| Crystal | Symmetry | System | Method | Remark | Result |
|---|---|---|---|---|---|
| HgZn2SSe2 | Cm | - | GGA-PBEsol | - | volume 23.3 Å^3/atom |
| MoZn6 | Fm-3m | Au substituting for Zn, 1 in 24 | vdW-DF3-opt1 | - | average DOS within approximately ±0.4 eV of the Fermi level 0.632 states/eV per atom |
| Ag₂Cu₃Al | P2/m | (001) face, slab thickness = 13.1 Å | SCAN+rVV10 | doubtful: it includes the strain energy of another functional's geometry | γ_surf 1.43 J/m2 |
| SrCuSi₂ | P2₁/m | - | HSE12s | - | calculated band gap 0.00 eV |
| Ta2PtAl3 | R-3m | neutral Pt vacancy, 24-atom cell, from the pure elements | rev-vdW-DF2 | doubtful: it includes the strain energy of another functional's geometry | E_f 2.93 eV |
| Fe5AlSi4 | P4/mmm | (101) surface, 10.8 Å film | GGA-PBEsol | - | mean nearest-neighbour (NN) spacing 2.327 Å; vertical distance between the film's topmost and bottommost nuclei 10.25 Å; minimum nearest-neighbour distance 2.258 Å |
| Ba₂BiSbO₆ | C2/m | (010) face, slab thickness = 6.0 Å | BEEF-vdW | doubtful: it includes the strain energy of another functional's geometry | γ_surf 0.77 J/m2 |
| CuSbSe | Pmn2₁ | (100) face, slab thickness = 9.6 Å | PBEsol+DMFT | - | max. long-lived d moment (PM state) 0.006 μ_B; largest instantaneous d-shell magnetic moment 0.405 μ_B; quasiparticle mass enhancement 1.002 |